Pb3SnS2Se2 (#47) was studied in revPBE, where its volume equals 29 Å³ per atom. In3PAs2 (#156) was studied in GGA-PBEsol, where its volume equals 27 Å³ per atom.